Computed values

- Mn2SnCl6 in P-31m: r2SCAN+U+rVV10 density 3.28 g/cc, energy relative to the most stable decomposition products 22 meV per atom
- 6H-SiC in P63mc, temperature: 300, carriers: electrons, doping: 19: r²SCAN AMSET-calculated n-type mobility at room temperature along the axis with the second-highest mobility 1839 cm2/V·s, fraction of electron scattering due to polar phonons in the pure crystal at room temperature 47 %, inverse electron lifetime due to polar phonons in the impurity-free crystal at room temperature 1.3 per ps, electron mobility at n = 10¹⁹ cm⁻³ and 300 K (AMSET) 154 cm2/V·s, electrical conductivity at an electron concentration of 10¹⁹ cm⁻³ and 300 K (AMSET) 247 S/cm, maximum n-type power factor along the best axis at room temperature (AMSET) 70.7 μW/(cm K²)
- La2Cu2Ag in Cmmm, (010) face: DFT-LDA E_surf 1.1 J/m²
- Ca2ZnAsN in P4/mmm, (211) surface: r²SCAN electron work function 3.0 eV
- dinickel silicide (Ni2Si) in I4/mmm: r²SCAN bulk modulus B0 186 GPa [observed: Ni2Si (Pbnm, Pnma): bulk modulus = 147 GPa (third-order Birch-Murnaghan fit to 75 GPa, X-ray diffraction)]
- CoSn(PO4)2 in P21/m: r2SCAN+U shear modulus μ 45 GPa, Young modulus 103 GPa
- Ni7PdSi8 in P-1, (-111) face: RPBE ΔE_ads of undissociated N2 at the RPBE level -0.20 eV
- PtSbTe in P2_13, V_Sb⁰, Sb-rich regime: r²SCAN ΔEf 1.3 eV
- ZrNi2B2 in I4/mmm: r²SCAN bulk modulus B0 245 GPa
- Sc4AsTe3 in P6_3/mmc, (10-10) face: r2SCAN+rVV10 electron work function 3.7 eV
- Nb10C7 in C2/m: r2SCAN+rVV10 ΔHf -0.6 eV/atom
- Ba4Ti3O10 in Fmm2: r2SCAN+rVV10 net magnetization 0.0 Bohr magnetons per atom
- Y11Al20WO48 in F222: r²SCAN density 4.75 g/cc, cohesive energy (E_coh) 6.73 eV/atom
- wurtzite-derived Zn3WN4: HSE calculated minimum direct band gap 4.04 eV, density 7.36 g/cc, energy relative to the most stable decomposition products -126 meV per atom
- Na2ZrTe3 in C2/m: r²SCAN net magnetization 0.0 Bohr magnetons per atom
- Nb2AlC MAX phase in P6_3/mmc: r²SCAN bulk modulus B0 186 GPa [observed: bulk modulus = 208 GPa (anvil cell compression)]
- pyrochlore gadolinium hafnate: r2SCAN+rVV10 density 8.98 g/cc, energy relative to the most stable decomposition products -1 meV per atom, cohesive energy (E_coh) 7.67 eV/atom
- HfTi2N3 in Immm, (103) face, slab: large: r²SCAN r²SCAN adsorption energy of NH3 -0.93 eV
- InV2O5 in Cmcm, neutral O vacancy: r²SCAN total magnetic moment change ΔM upon vacancy formation 0.00 Bohr magnetons
- Ba6Pd in Pnma, (010) face: r²SCAN electron work function 2.3 eV
- KAg2 in P63/mmc, compare: elements: GGA-PBEsol V_PBEsol 23.16 Å³ per atom, PBEsol formation energy 0.047 eV/atom
- monoclinic vanadium dioxide in P2_1/c: r2SCAN+U density 4.64 g/cc, energy relative to the most stable decomposition products 9 meV per atom [observed: density = 4.65 g/cm³ (monoclinic, X-ray density)]
- MgTa2N4 in Cmcm, Si_i: the study of a defect (r2SCAN, against HSE06's band edges) formation energy of the defect with the Fermi level at mid-gap, under growth conditions that favour it -1.12 eV, ΔEf of the interstitial (EF at mid-gap, μ of the pure element) -3.47 eV
- HfNiBi in Pmma, ion: Bi, by: vacancy, directions: 1: a learned potential (on structures that it relaxed and DFT didn't) Bi vacancy migration barrier along the lowest-energy path (machine-learning potential) 0.06 eV